Task: estimate the r²SCAN+rVV10 result for a (001) slab of monoclinic SnSr2SbAs in P21/m, No. 11 (SrSb termination above Sn).
Answer: γ_surf 0.51 J/m²

Q: What does DFT-r2SCAN give for a (110) slab of defect chalcopyrite zinc gallium selenide in I-4, No. 82 (a half-occupied layer of GaSe2 termination above Se)?
A: The γ_surf is 0.60 J/m².

Q: What does DFT-r2SCAN give for a (101) slab of tetragonal Ag2SmSi2 in I4/mmm, No. 139 (a half-occupied layer of Sm termination above Ag)?
A: The γ_surf is 1.37 J/m².

Task: estimate the r²SCAN+U result for a (110) slab of tavorite-type vanadium fluorophosphate (a half-occupied layer of V termination above O).
Answer: γ_surf 0.93 J/m²

Q: What does DFT-r2SCAN give for a (0001) slab of hexagonal Cd2Tm in P6/mmm, No. 191 (a half-occupied layer of Tm termination above 2 Cd)?
A: The γ_surf is 1.10 J/m².

Q: What does DFT-r2SCAN give for a (100) slab of monoclinic lead titanate (PbTiO3) in P21/m, No. 11 (Pb termination above O)?
A: The γ_surf is 0.37 J/m².

Task: estimate the r²SCAN+rVV10 result for the (112) surface of SrBiS2F in P4/nmm (ending in S (out of SrS) over Bi, half a plane of F, S, Sr (out of SrS) and SrS).
Answer: γ_surf 0.60 J/m²

Task: estimate the DFT-r2SCAN result for a (100) slab of cubic Co2Sc in Fd-3m, No. 227 (a half-occupied layer of Sc termination above 2 Co).
Answer: γ_surf 2.19 J/m²

Q: What does r²SCAN+rVV10 give for the (10-11) surface of InSbSe2 in R-3m (ending in half a plane of In over Se)?
A: The γ_surf is 0.40 J/m².

Q: What does DFT-r2SCAN give for a (111) slab of monoclinic Al9Fe2 in P21/c, No. 14 (Al termination above Al and 2 Al)?
A: The γ_surf is 1.31 J/m².

Task: estimate the DFT-r2SCAN result for a (101) slab of monoclinic Ga2SrAs2 in P2/m, No. 10 (Sr termination above Ga).
Answer: γ_surf 0.85 J/m²

Q: What does r²SCAN+rVV10 give for a (110) slab of cubic AgTe3 in Im-3m, No. 229 (a half-occupied layer of Te termination above AgTe)?
A: The γ_surf is 0.45 J/m².

Q: What does DFT-r2SCAN give for a (21-1) slab of triclinic ordered Ge0.0625Si0.9375 in P-1, No. 2 (GeSi15 termination above GeSi15)?
A: The γ_surf is 1.63 J/m².

Q: What does r²SCAN+rVV10 give for a (0001) slab of 2H-tungsten diselenide in P63/mmc, No. 194 (Se termination above W)?
A: The γ_surf is 0.19 J/m².

Q: What does r²SCAN+rVV10 give for a (001) slab of orthorhombic Ti2Ag2P2S11 in Pnma, No. 62 (3 S termination above 2 Ti)?
A: The γ_surf is 0.19 J/m².

Task: estimate the DFT-r2SCAN result for a (101) slab of tetragonal Al3Fe2 in I4/mmm, No. 139 (a half-occupied layer of Al termination above Al and Fe).
Answer: γ_surf 2.13 J/m²